{"formula": "MoF3", "sg": "R-3c", "xc": "rev-vdW-DF2", "remark": "has imaginary modes; open d shells are described poorly without a U", "top of the phonon spectrum, neglecting LO/TO splitting [cm-1]": 587, "zero-point energy [eV atom⁻¹]": 0.051, "S_vib at 298 K per mole of formula units [J/(mol K)]": 101.1}
{"formula": "hcp Sc", "sg": "P6_3/mmc", "xc": "rev-vdW-DF2", "top of the phonon spectrum, neglecting LO/TO splitting [cm-1]": 231, "zero-point energy [eV atom⁻¹]": 0.029, "S_vib at 298 K per mole of formula units [J/(mol K)]": 33.5}
{"formula": "Ta3Si", "sg": "P42/n", "xc": "rev-vdW-DF2", "top of the phonon spectrum, neglecting LO/TO splitting [cm-1]": 417, "zero-point energy [eV atom⁻¹]": 0.035, "S_vib at 298 K per mole of formula units [J/(mol K)]": 129.2}
{"formula": "Ta6Zn7", "sg": "R-3m", "xc": "rev-vdW-DF2", "top of the phonon spectrum, neglecting LO/TO splitting [cm-1]": 301, "zero-point energy [eV atom⁻¹]": 0.028, "S_vib at 298 K per mole of formula units [J/(mol K)]": 453.7}
{"formula": "ε-ZrH2", "xc": "rev-vdW-DF2", "top of the phonon spectrum, neglecting LO/TO splitting [cm-1]": 1322, "zero-point energy [eV atom⁻¹]": 0.156, "S_vib at 298 K per mole of formula units [J/(mol K)]": 34.1}
{"formula": "FeB-type HfSi", "xc": "rev-vdW-DF2", "top of the phonon spectrum, neglecting LO/TO splitting [cm-1]": 402, "zero-point energy [eV atom⁻¹]": 0.042, "S_vib at 298 K per mole of formula units [J/(mol K)]": 55.4}
{"formula": "B6P", "sg": "R-3m", "xc": "rev-vdW-DF2", "top of the phonon spectrum, neglecting LO/TO splitting [cm-1]": 1051, "zero-point energy [eV atom⁻¹]": 0.125, "S_vib at 298 K per mole of formula units [J/(mol K)]": 45.5}
{"formula": "RuAl2", "sg": "Fddd", "xc": "rev-vdW-DF2", "top of the phonon spectrum, neglecting LO/TO splitting [cm-1]": 457, "zero-point energy [eV atom⁻¹]": 0.049, "S_vib at 298 K per mole of formula units [J/(mol K)]": 68.2}